Calculated properties

formula; case; method; remark; log10(r_net / s⁻¹) per site at 150 °C, competing reactions neglected; log10(r_net / s⁻¹) per site at 250 °C, competing reactions neglected; log10(r_net / s⁻¹) per site at 350 °C, competing reactions neglected
W (110), bare; "reaction Al(iBu)3 → Al(iBu)2* + iBu* (Al(iBu)3 = triisobutylaluminium) at a full inhibitor layer of aniline (bound by aniline → C6H6N* + ½ H2; 2.7 per nm²), supercell area 1.48 nm², p_gas = 10 Pa"; transition-state theory on optB88-vdW//r2SCAN+rVV10; "not checked against measurements; an unconfirmed saddle; the product can fall back, so it assumes a further step that takes 1 s; with estimated vibrations"; -34.7; -28.9; -26.8